Co2O3S3Y2 in P-4m2, no. 115 was studied in CHGNet 0.3.0 (machine-learned potential), where its volume equals 16 Å³ per atom.